Computed values

1. lone Cu adatom on the Si-alloyed Ru(0001) surface, with Si in 25% of top-layer sites: transition-state theory on RPBE with PBEsol's prefactor (remark: not checked against measurements; the added element's arrangement is assumed) Γ_hop per path in the easiest direction at 25 °C 5.4e+09 s⁻¹, Γ_hop per path in the easiest direction at 100 °C 1.8e+10 s⁻¹, Γ_hop per path in the easiest direction at 250 °C 7e+10 s⁻¹
2. lone W adatom on the In-alloyed Cu(111) surface, with In in 25% of top-layer sites: transition-state theory on PBEsol with r²SCAN+rVV10's prefactor (remark: not checked against measurements; the adatom is metastable, as it's lower once it enters or rearranges the surface; functionals disagree on its spin; the added element's arrangement is assumed) Γ_hop per path in the easiest direction at 25 °C 0.23 s⁻¹, Γ_hop per path in the easiest direction at 100 °C 90 s⁻¹, Γ_hop per path in the easiest direction at 250 °C 81000 s⁻¹, Γ_hop per path in the easiest direction at 400 °C 3.5e+06 s⁻¹